{"formula": "Y4MnGa12", "sg": "Im-3m", "xc": "r²SCAN", "net spin moment [Bohr magnetons per atom]": 0.14}